Computed values

Crystal & Space group & Method & Remark & Energy relative to the composition-weighted average of Ag2PbGeS4 and Ag2PbSiS4 in their Aem2 forms [meV atom⁻¹] \\
\hline
Ag4Pb2SiGeS8 & C2 & DFT (r2SCAN) & doubtful: it includes the strain energy of another functional's geometry & -0.284 \\